First-principles data

Na₂CdGeO₄ (I4̄, No. 82) was studied in DFT-PBEsol, where its harmonic mean of the directional hole effective masses equals 2.855 m₀, its Voigt–Reuss–Hill shear modulus equals 21.15 GPa, its VRH Young's modulus equals 57.40 GPa, its C11 equals 98.65 GPa and its C12 equals 48.86 GPa.

CsLiCdTe2 (I-4m2) was studied in MS-PBEl, where its harmonic mean of the directional hole effective masses equals 0.553 m₀.

Within rev-vdW-DF2, Na₃AgAu₂C₆ (C2/m, No. 12) is found to have a harmonic mean of the directional hole effective masses of 0.907 m₀.

Ba₃PbMg₂F₁₂ (Amm2, No. 38) was studied in DFT (r2SCAN), where its harmonic mean of the directional hole effective masses equals 1.954 m₀ and its mixing energy relative to Ba₂MgF₆ and Pb₂MgF₆ in the I4/mmm structure equals -15.47 meV per atom.

Ag₂Cr₂SnS₆ (C2/m, No. 12) was studied in DFT (r2SCAN), where its harmonic mean of the directional hole effective masses equals 1.652 m₀ and its largest single-site spin moment (m_max) equals 3.018 Bohr magnetons.

Within DFT (r2SCAN), NaAg₂AsO₄ (I4̄2m, No. 121) (remark: doubtful) is found to have a harmonic mean of the directional hole effective masses of 3.304 m₀.

BaPb₃Se₃S (I4/mmm, No. 139) was studied in DFT-PBEsol, where its harmonic mean of the directional hole effective masses equals 0.147 m₀.

tribarium silicate (P4̄3m, No. 215) was studied in r²SCAN+D3(BJ) (remark: doubtful), where its harmonic mean of the directional hole effective masses equals 1.024 m₀.

Within mTASK, AgGa₂AsSeS (C222₁, No. 20) is found to have a harmonic mean of the directional hole effective masses of 0.319 m₀.

MgZn₃S₂Se₂ (Pm, No. 6) was studied in DFT-PBEsol, where its harmonic mean of the directional hole effective masses equals 0.408 m₀, its Voigt–Reuss–Hill shear modulus equals 25.04 GPa, its VRH Young's modulus equals 66.61 GPa, its Poisson's ratio (Hill) equals 0.330, its polycrystalline longitudinal sound velocity equals 4.816 km/s and its transverse wave speed c_T in a polycrystalline solid equals 2.426 km/s.

Within vdW-DF3-opt1, Cs₂AsP₂ (C2/m, No. 12) is found to have a harmonic mean of the directional hole effective masses of 0.647 m₀.

Cs₃Ag₂Cl₃Br₂ (I4/mmm, No. 139) was studied in DFT-PBEsol, where its harmonic mean of the directional hole effective masses equals 0.895 m₀.

YScAl₂N₄ (R3m, No. 160) was studied in r²SCAN+SOC, where its harmonic mean of the directional hole effective masses equals 0.434 m₀.

ordered LaSe₀.₅S₁.₅ (Imm2, No. 44) was studied in DFT-PBEsol, where its harmonic mean of the directional hole effective masses equals 0.644 m₀ and its mixing energy relative to LaSe₂ and LaS₂ in the Immm structure equals -15.43 meV per atom.

Ga₂SeS₄ (I4/m, No. 87) was studied in DFT (r2SCAN) (remark: doubtful), where its harmonic mean of the directional hole effective masses equals 2.750 m₀.

Within r²SCAN+D3(BJ), AsSeCl (P3m1) is found to have a harmonic mean of the directional hole effective masses of 0.843 m₀.

CsKNiCl5 (Imm2) was studied in optPBE-vdW, where its harmonic mean of the directional hole effective masses equals 1.892 m₀ and its largest single-site spin moment (m_max) equals 0.669 Bohr magnetons.

Ba₂MgBi₂ (Ibam, No. 72) was studied in DFT (r2SCAN) (remark: doubtful), where its harmonic mean of the directional hole effective masses equals 0.357 m₀.

Fr₃HF₂ (P3̄m1, No. 164) was studied in DFT-PBEsol, where its harmonic mean of the directional hole effective masses equals 6.242 m₀.

Within DFT-PBEsol, Y₂ScInN₄ (Pmm2, No. 25) is found to have a harmonic mean of the directional hole effective masses of 0.365 m₀.

Within DFT-PBEsol, CdZnSi₂As₄ (I4̄, No. 82) is found to have a harmonic mean of the directional hole effective masses of 0.151 m₀, a Voigt–Reuss–Hill shear modulus of 37.40 GPa, a VRH Young's modulus of 95.38 GPa, a C11 of 106.8 GPa, a C12 of 51.69 GPa and a C13 of 55.04 GPa.

Within DFT (LDA), InSbS (C2/m, No. 12) is found to have a harmonic mean of the directional hole effective masses of 0.541 m₀, a Voigt–Reuss–Hill shear modulus of 11.06 GPa, a VRH Young's modulus of 28.16 GPa and a Poisson's ratio (Hill) of 0.273.

FrK₂NbO₄ (I4̄2m, No. 121) was studied in hybrid DFT (HSE06), where its harmonic mean of the directional hole effective masses equals 2.833 m₀.

Within r²SCAN+D3(BJ), a sheet of WMo4S10 (Cm) (2 layers) is found to have a harmonic mean of the directional hole effective masses of 1.010 m₀.

Pb₃S₂I₂ (C2/m, No. 12) was studied in DFT (r2SCAN), where its harmonic mean of the directional hole effective masses equals 0.410 m₀.

Within PBEsol+D3, Ag6P2TeS7 (Pm) (remark: doubtful) is found to have a harmonic mean of the directional hole effective masses of 0.809 m₀.

YSc2N3 (Cmcm) was studied in DFT-PBEsol, where its harmonic mean of the directional hole effective masses equals 0.343 m₀, its Voigt–Reuss–Hill shear modulus equals 61.51 GPa, its VRH Young's modulus equals 163.3 GPa, its Poisson's ratio (Hill) equals 0.327 and its polycrystalline longitudinal sound velocity equals 7.497 km/s.

CaInClBr2 (Cmcm) was studied in DFT (LDA), where its harmonic mean of the directional hole effective masses equals 1.357 m₀.

Within DFT (LDA), ordered Cd₀.₆₂₅Hg₀.₃₇₅O (P1, No. 1) (remark: doubtful) is found to have a harmonic mean of the directional hole effective masses of 1.012 m₀.

RbKNa2Se2 (P4mm) was studied in vdW-DF3-opt2 (remark: doubtful), where its harmonic mean of the directional hole effective masses equals 1.205 m₀.

An ultrathin sheet of ZrSSe (P2/m, No. 10) (3L) was studied in r²SCAN+rVV10, where its harmonic mean of the directional hole effective masses equals 0.216 m₀.

Within DFT (r2SCAN), Pb5S3Se2 (C2/m) (remark: doubtful) is found to have a harmonic mean of the directional hole effective masses of 0.143 m₀.